DFT results

When InNbO₄ (space group P4̄m2) is calculated with DFT-LDA, the hole mass (harmonic mean over directions) is 1.552 m_e.
When Ge₄SSe₂Te (space group Pm) (+3.38% shear deformation between [100] and [010]) is calculated with rev-vdW-DF2, the hole mass (harmonic mean over directions) is 0.477 m_e, the energy relative to the unstrained cell is 3.661 meV/atom and the shear stress is 1.442 GPa.
We ran DFT (PBEsol) on BaSrTiZrO₆ (space group F4̄3m) (under biaxial strain of -1.6% in the (001) plane) (remark: doubtful) and found that its hole mass (harmonic mean over directions) is 1.191 m_e.
When Cd3ZnSe4 (space group Pm) (+2.4% uniaxial strain along [100], other dimensions held) is calculated with DFT (PBEsol), the hole mass (harmonic mean over directions) is 0.170 m_e, the energy relative to the unstrained cell is 3.798 meV/atom and the uniaxial stress, positive in tension is 2.130 GPa.